We ran GGA-PBEsol on the (0001) surface of hcp Ni (P63/mmc) (8.2 Å film) and found that its density of electronic states g(E) within roughly 0.2 eV on either side of the Fermi level is 2.074 states/eV per atom, its spin polarisation near the Fermi level is -83.00 % and its largest on-site spin moment is 0.693 μ_B.
When the (11-20) surface of MgZnO2 (R3m) (6.5 Å film) is calculated with GGA-PBE, the EA is 3.56 eV.
When the (100) surface of indium bismuthide (InBi) (#129) (9.9 Å film) is calculated with PW91 (remark: doubtful), the density of electronic states g(E) within roughly 0.2 eV on either side of the Fermi level is 0.379 states/eV per atom.
When SnGe<sub>2</sub>SeTe<sub>2</sub> (#156) is calculated with HSE, the calculated band gap E<sub>g</sub> is 0.54 eV.